Simulation summary

formula & case & method & remark & directionally averaged hole effective mass (harmonic mean) [m₀] \\
\hline
alpha-CF$_{4}$ & at a pressure of 1.5 GPa & LDA & doubtful & 7.261 \\